DFT results

Q: What does r²SCAN+SOC give for tetragonal AgMgSn in I4/mmm, tetragonal?
A: The density of electronic states g(E) within roughly 0.4 eV on either side of the Fermi level is 0.346 states/eV per atom.

Q: What does MS-B86bl give for Sn substituting for Al in MgSc2Ru4Al in P4/mmm (1 in 4)?
A: The density of electronic states g(E) within roughly 0.4 eV on either side of the Fermi level is 0.991 states/eV per atom.

Task: estimate the r²SCAN+rVV10 result for a neutral molybdenum vacancy (V_Mo) (8-fold site) in tetragonal FeMo4Ta5 in P4/mmm, tetragonal (simulation box of 40 atoms).
Answer: density of electronic states g(E) within roughly 0.4 eV on either side of the Fermi level 0.738 states/eV per atom, spin polarization P close to the Fermi level 6.14 %, total spin magnetic moment of the cell 3.521 μ_B and maximum spin magnetic moment on a single atom 1.793 μ_B

Q: What does r²SCAN give for monoclinic BaCuO3Sr in C2/c, monoclinic?
A: The density of electronic states g(E) within roughly 0.4 eV on either side of the Fermi level is 0.133 states/eV per atom and the energy of mixing ΔE_mix (reference states: Ba2CuO3 and Sr2CuO3, both in space group Immm) is 25.71 meV per atom.